Simulation summary

CuAlTe$_{2}$ (copper aluminum telluride) (I$\bar{4}$2d, No. 122) was studied in MACE-MPA-0+D3(BJ) (machine-learned potential) (remark: without LO-TO splitting), where its highest optical phonon frequency at Γ equals 310 cm-1.